Computed values

O at a Σ = 11 (113)[1-10] symmetric tilt GB in body-centred cubic Mo, substituting on the most compressed Mo site, one solute atom per 0.99 nm² by DFT (r2SCAN) (remark: this method missed its lab check; the solute relaxes over 1 Å off that site) → solute binding energy relative to an interstitial site in bulk Mo, negative if bound -1.85 eV
C at the coincidence interface of Mo(110) with TiN(001), one solute atom per 0.84 nm², matched at 12:10 surface cells, rotated by 26.2°, TiN strained by -1.9% and -4.1% by DFT-PBEsol (remark: not checked against measurements; an idealized interface, with no sites tried inside the TiN) → segregation energy at the most stable site, relative to an interstitial site in bulk Mo (negative = favorable segregation) -2.65 eV